{"compound": "sanbornite (barium disilicate)", "method": "hybrid DFT (HSE06)", "calculated E_gap [eV]": 6.60}
{"compound": "tungsten(III) chloride", "space_group": "Immm, orthorhombic", "method": "r²SCAN+U+rVV10", "calculated E_gap [eV]": 2.57}
{"compound": "MnBrCl2", "space_group": "C2/m, monoclinic", "method": "r²SCAN+U+rVV10", "calculated E_gap [eV]": 0.89}
{"compound": "MgVF4", "space_group": "Cmmm, orthorhombic", "method": "r²SCAN+U", "calculated E_gap [eV]": 3.01}
{"compound": "Ba3Ni2O4(PO4)2", "space_group": "C2/m, monoclinic", "method": "PBE0", "calculated E_gap [eV]": 0.00}
{"compound": "Rb9K28Cl37", "space_group": "P-4m2", "method": "r²SCAN+rVV10", "calculated E_gap [eV]": 4.79}
{"compound": "ZnAlSbTe", "space_group": "Pmn21, orthorhombic", "method": "r²SCAN+rVV10", "calculated E_gap [eV]": 1.82}
{"compound": "Na5Co7F24", "space_group": "P-1", "method": "r²SCAN+U", "calculated E_gap [eV]": 0.15}
{"compound": "LiCrVF6", "space_group": "P42nm, tetragonal", "method": "DFT-PBE", "calculated E_gap [eV]": 0.13}
{"compound": "LaSbTe", "space_group": "Pnma, orthorhombic", "method": "hybrid DFT (HSE06)", "calculated E_gap [eV]": 0.00}
{"compound": "Pb3Eu2Te5", "space_group": "I4/mmm", "method": "r²SCAN+rVV10", "calculated E_gap [eV]": 0.00}
{"compound": "CsPH2", "space_group": "Amm2, orthorhombic", "method": "DD-RSH-CAM with spin-orbit coupling", "calculated E_gap [eV]": 3.74}